Simulation summary

Crystal; Space group; Case; Functional; Remark; Substitution energy E_sub [eV]
Rb₃FeO₃; C2/m; substitutional fluorine impurity at the oxygen site (F_O) (5-fold site), 1 out of 12; PBEsol; -; -0.88
Sc₃InS₆; R3; substitutional selenium impurity at the sulfur site (Se_S) (site 2 of 2), 1 out of 24; MACE-MPA-0 (machine-learned potential); -; 0.34
dititanium carbide; I4₁/amd; substitutional gallium impurity at the titanium site (Ga_Ti), 1 out of 16; PET-OMat-S (machine-learned potential); -; 1.96
Tl₂PtCl₄Br₂; I4/mmm; substitutional bismuth impurity at the platinum site (Bi_Pt), 1 out of 4; PET-OMat-S (machine-learned potential); -; -0.89
gamma-Nb₄N₃; I4/mmm; substitutional hafnium impurity at the niobium site (Hf_Nb) (5-fold site), 1 out of 20; HSE06; -; -1.04
Hf₄SiP; P4/mcc; substitutional zirconium impurity at the hafnium site (Zr_Hf), 1 out of 16; PET-OMat-S (machine-learned potential); -; -0.09
LuPdAl; P31m; substitutional silver impurity at the palladium site (Ag_Pd) (6-fold site), 1 out of 9; r2SCAN; -; 1.63
Sn₂PtS₂Se₄; P3m1; substitutional arsenic impurity at the sulfur site (As_S) (next to 3 Pt), 1 out of 8; SevenNet-0 (machine-learned potential); doubtful: it includes the strain energy of another functional's geometry; 0.19
Pd₅HgAs; P4/mmm; substitutional cobalt impurity at the palladium site (Co_Pd) (12-fold site), 1 out of 20; SevenNet-l3i5 (machine-learned potential); -; 1.05
Nb3Mo3CuAl; R3; Pt substituting for Cu, 1 in 4; r2SCAN; -; -1.94
A15 V₃Pt; Pm3̄n; substitutional cobalt impurity at the platinum site (Co_Pt), 1 out of 8; PET-OMat-S (machine-learned potential); -; 1.04
WAl₄; Cm; substitutional germanium impurity at the aluminum site (Ge_Al) (site 2 of 7), 1 out of 24; r2SCAN+SOC; doubtful: it includes the strain energy of another functional's geometry; 0.53
Zr2Ni2Si3; P21/m; Hf substituting for Zr (9-fold site), 1 in 8; PET-OMat-S (machine-learned potential); -; 0.38
SrLaRh₅As₂; P4/mmm; substitutional cerium impurity at the lanthanum site (Ce_La), 1 out of 4; PBEsol; -; -0.90
InGaSe₂; P6̄m2; substitutional sulfur impurity at the selenium site (S_Se) (site 2 of 4), 1 out of 24; HSE06+D3(BJ); -; -0.20
LuCuAs₂; P4/nmm; substitutional gold impurity at the copper site (Au_Cu), 1 out of 8; r2SCAN; -; 0.58
Cu3PSe4; Pmn21; Pb substituting for Cu (site 1 of 2), 1 in 12; LDA; doubtful: it includes the strain energy of another functional's geometry; 0.86
Sc₃RuCo₂Sn₃; P6̄2m; substitutional indium impurity at the tin site (In_Sn), 1 out of 9; HSE06; doubtful: it includes the strain energy of another functional's geometry; -1.01
Zr2TiC; P-6m2; B substituting for C, 1 in 8; r2SCAN; -; 1.24
Si₅C; Cm; substitutional aluminum impurity at the silicon site (Al_Si) (site 3 of 10), 1 out of 30; r2SCAN; -; -0.09
Nb₂VW; P4/mmm; substitutional iron impurity at the vanadium site (Fe_V), 1 out of 8; r2SCAN; "not the ground state; doubtful"; 0.24
iron trigallide; P4₂/mnm; substitutional niobium impurity at the iron site (Nb_Fe), 1 out of 8; r2SCAN+rVV10; doubtful; 1.48
La₂NbO₅; I4/m; substitutional iron impurity at the niobium site (Fe_Nb), 1 out of 4; PBEsol; doubtful: two programs disagree under PBEsol; 2.64
InZnBr₃; P1; substitutional gold impurity at the zinc site (Au_Zn) (site 1 of 2), 1 out of 6; HSE06; doubtful: it includes the strain energy of another functional's geometry; 2.91
sodium diselenide; P6₃/mmc; substitutional antimony impurity at the selenium site (Sb_Se), 1 out of 16; SevenNet-0 (machine-learned potential); -; 1.00
In₂TiF₆; C2/m; substitutional chlorine impurity at the fluorine site (Cl_F) (site 1 of 2), 1 out of 18; vdW-DF-C09; doubtful: it includes the strain energy of another functional's geometry; 2.19
niobium monosulfide; P3m1; substitutional zinc impurity at the niobium site (Zn_Nb), 1 out of 18; r2SCAN+SOC; doubtful: it includes the strain energy of another functional's geometry; 1.77
PdIn₂; C2/m; substitutional tin impurity at the indium site (Sn_In) (11-fold site), 1 out of 24; MACE-MPA-0 (machine-learned potential); -; -0.08
B2 PdIn; -; substitutional silicon impurity at the palladium site (Si_Pd), 1 out of 16; AM05; doubtful: it includes the strain energy of another functional's geometry; 2.30
Ga₃Al₃As₂Sb₄; Pmm2; substitutional silicon impurity at the arsenic site (Si_As), 1 out of 8; MACE-MPA-0+D3(BJ) (machine-learned potential); -; 1.10
MgHf₄InC₂; P6̄m2; substitutional tin impurity at the indium site (Sn_In), 1 out of 4; MACE-MPA-0 (machine-learned potential); -; -0.19
InGa₅Al₂N₈; P4̄m2; substitutional oxygen impurity at the nitrogen site (O_N) (next to 1 Al and 3 Ga), 1 out of 16; PBEsol; doubtful; -1.01